Compound & Case & Theory & Remark & log10 of the rate constant in s⁻¹ at 400 °C & log10 of the rate constant in s⁻¹ at 600 °C & log10 of the rate constant in s⁻¹ at 800 °C & log10 of the rate constant in s⁻¹ at 1000 °C \\
\hline
otherwise H-covered Si(001) with a (2×1) reconstruction & reaction SiH2* → Si* + H2(g) (elimination from an adsorbed fragment; the group's H leaves with one of its own H atoms) bridging the two atoms of one dimer (Si and Si), 2.36 nm² simulation cell & transition-state theory on r²SCAN+rVV10 & not checked against measurements; a higher saddle may lie on the way & 0.4 & 3.6 & 5.6 & 7.0 \\